(101)-oriented alpha-cristobalite SiO₂ with 4.9 Q3 Si-OH surface sites per nm², band of the Si-O stretch of OH bonded to In and Si (one mode per cell) at the reacting site after the step O-H* + InMe3 → O-InMe2* + CH4, simulation cell of 1.6 nm²
functional: r2SCAN+rVV10
remark: the product may have lower forms
mean length of the stretching bonds: 1.660 Å
Cartesian force constant between the bond's two atoms (along the bond): 21.0 eV/Å²